First-principles data

According to HSE06, C on B's site next to O on N's site in BN (space group F-43m) (charge -1, spin 1/2, about Cs symmetry, nucleus: N with 3 B at 1.48 to 1.49 Å, 2.32 Å from the atom with the most spin) has a ¹⁴N HFC principal value A_ii (lowest in magnitude) of 27.3 MHz, a nitrogen-14 hyperfine interaction tensor eigenvalue with the middle absolute value of 27.3 MHz, a largest-magnitude principal value of the ¹⁴N hyperfine tensor of 41.0 MHz and a core-polarization correction to the ¹⁴N Fermi-contact hyperfine coupling of -3.88 MHz. According to HSE06, Ir on Al's site in wurtzite AlN (space group P63mc) (charge -1, spin 3/2, about C3v symmetry, nucleus: N with 4 Al at 1.89 to 1.90 Å, 3.23 Å from the atom with the most spin) has a ¹⁴N HFC principal value A_ii (lowest in magnitude) of 1.75 MHz, a nitrogen-14 hyperfine interaction tensor eigenvalue with the middle absolute value of 1.75 MHz, a largest-magnitude principal value of the ¹⁴N hyperfine tensor of 2.90 MHz and a core-polarization correction to the ¹⁴N Fermi-contact hyperfine coupling of -0.26 MHz. According to HSE06, the oxygen–nitrogen complex (O_N–N_O) in sinoite (disilicon dinitride oxide) (charge -1, spin 1/2, about C1 symmetry, nucleus: N with 2 Si at 1.61 to 1.62 Å, part of the defect, 4.41 Å from the atom with the most spin) (remark: this charge is never the stable one) has a ¹⁴N HFC principal value A_ii (lowest in magnitude) of -0.09 MHz, a nitrogen-14 hyperfine interaction tensor eigenvalue with the middle absolute value of -0.10 MHz, a largest-magnitude principal value of the ¹⁴N hyperfine tensor of 0.31 MHz and a core-polarization correction to the ¹⁴N Fermi-contact hyperfine coupling of -0.09 MHz. At the HSE06 level, silicon-site palladium (Pd_Si) in β-silicon nitride (space group P6₃/m) (charge -2, spin 1, about Cs symmetry, nucleus: N with 2 Si at 1.62 to 1.64 Å and 1 Pd at 2.03 Å, 2.03 Å from the atom with the most spin, mean of 2 alike) shows a ¹⁴N HFC principal value A_ii (lowest in magnitude) of 1.81 MHz, a nitrogen-14 hyperfine interaction tensor eigenvalue with the middle absolute value of 3.93 MHz, a largest-magnitude principal value of the ¹⁴N hyperfine tensor of 7.68 MHz and a core-polarization correction to the ¹⁴N Fermi-contact hyperfine coupling of -2.23 MHz. At the HSE06 level, the strontium–nitrogen complex (Sr_Hf–N_O) in HfZrO₄ (HZO) (space group Pc) (polar orthorhombic phase, Hf and Zr in alternate (001) planes, charge 0, spin 1/2, on the O site with 2 Hf and 1 Zr at a mean 2.11 Å, about C1 symmetry, nucleus: N with 1 O at 1.38 Å, 1 Hf at 2.17 Å, 1 Zr at 2.19 Å and 1 Sr at 2.70 Å, part of the defect and with the most spin) shows a ¹⁴N HFC principal value A_ii (lowest in magnitude) of -9.83 MHz, a nitrogen-14 hyperfine interaction tensor eigenvalue with the middle absolute value of -12.3 MHz, a largest-magnitude principal value of the ¹⁴N hyperfine tensor of 107 MHz and a core-polarization correction to the ¹⁴N Fermi-contact hyperfine coupling of -39.3 MHz. According to HSE06, the manganese–boron complex (Mn_Ga–B_Ga) in wurtzite gallium nitride (charge -1, spin 5/2, about C1 symmetry, nucleus: N with 3 Ga at 1.91 Å and 1 Mn at 2.08 Å, 2.08 Å from the atom with the most spin) has a ¹⁴N HFC principal value A_ii (lowest in magnitude) of 1.16 MHz, a nitrogen-14 hyperfine interaction tensor eigenvalue with the middle absolute value of 1.22 MHz, a largest-magnitude principal value of the ¹⁴N hyperfine tensor of 2.23 MHz and a core-polarization correction to the ¹⁴N Fermi-contact hyperfine coupling of -0.29 MHz. According to HSE06, the hydrogen–nitrogen complex (Hᵢ–N_O) in hexagonal germania (charge +1, spin 1/2, about C1 symmetry, nucleus: N with 1 H at 1.04 Å and 2 Ge at 1.91 to 1.92 Å, part of the defect and with the most spin) has a ¹⁴N HFC principal value A_ii (lowest in magnitude) of -2.96 MHz, a nitrogen-14 hyperfine interaction tensor eigenvalue with the middle absolute value of -3.86 MHz, a largest-magnitude principal value of the ¹⁴N hyperfine tensor of 128 MHz and a core-polarization correction to the ¹⁴N Fermi-contact hyperfine coupling of -44.1 MHz.